- Mn substituting for Al at the Σ7 (321)[-111] symmetric tilt grain boundary in CsCl-type NiAl, 1.09 solute atoms per nm²: PBEsol + Landauer transport (remark: the same calculation in r2SCAN missed its lab check on pure metals' clean boundaries; what a magnetic solute adds depends strongly on the functional; may not be converged) spin-up resistance-area product 1.38 fΩ m², spin-down specific resistance 1.64 fΩ m²
- Mn at the Σ9 (221)[1-10] symmetric tilt boundary in body-centred cubic Mo, sitting substitutionally on Mo positions, solute excess counted as 1.12 solute atoms per nm²: LDA + Landauer transport (remark: the same calculation in r2SCAN missed its lab check on pure metals' clean boundaries; what a magnetic solute adds depends strongly on the functional; the functionals differ on the solute's moment; may not be converged; its magnetic state is unsure) spin-up resistance-area product 1.61 fΩ m², spin-down specific resistance 1.61 fΩ m²
- Mn at the Σ3 (111)[1-10] symmetric tilt grain boundary (coherent twin) in fcc Ir, substituting for Ir, 1.3 solute atoms per nm²: r²SCAN + Landauer transport (remark: this method missed its lab check on pure metals' clean boundaries; what a magnetic solute adds depends strongly on the functional; may not be converged) spin-up resistance-area product 0.328 fΩ m², spin-down specific resistance 0.394 fΩ m²